Calculated properties

| Compound | Case | Theory | Remark | Result |
|---|---|---|---|---|
| an N vacancy with added H near the interface of pseudomorphic Al0.25Ga0.75N on GaN(0001) | 1.6 Å into the Al0.25Ga0.75N from interface 2, the N face, (000-1), of GaN against Al0.25Ga0.75N | DFT-HSE06 | one site in one model; the passivant doesn't stay bonded at the defect; this method missed its lab check | transition level above valence band of GaN (+2/0) 2.24 eV |
| gas-phase reaction TaF3I2 + HI → TaF2I3 + HF | - | PW6B95-D3(BJ)//ωB97X-D3(BJ) | the same calculation in ωB97M-V missed its lab check on transition metals' reaction enthalpies | reaction enthalpy at 298 K 32.5 kJ/mol |
| heavily B-doped GaN (P6₃mc) at a doping level of 6.1×10²⁰ cm⁻³ (1.39% of Ga replaced) | neutral impurities periodically arranged on sites of 3m symmetry, cell dimensions from r2SCAN for the undoped crystal | DFT-r2SCAN | not checked against measurements | mean nearest-neighbor distance of B 1.666 Å; shortest nearest-neighbor distance of B 1.665 Å; longest nearest-neighbor distance of B 1.670 Å; displacement of B from the lattice site 0.01 Å; mean nearest-neighbor distance of the replaced atom in the undoped host 1.948 Å |
| Cl migration along the Ti-terminated Ir(111)/TiN(111) coincidence interface | 16:13 coincidence cell, rotation angle 13.9°, TiN strained by 0.8% and 0.8% | DFT-PBEsol | the same calculation in r2SCAN missed its lab check; an idealized interface | activation energy including any defect formation (along [-101]) 3.97 eV; activation energy including any defect formation (along [1-21]) 3.97 eV; activation energy in the easiest direction minus the bulk's 0.50 eV; activation energy in the easiest direction minus the bulk's, plus the segregation energy -1.59 eV |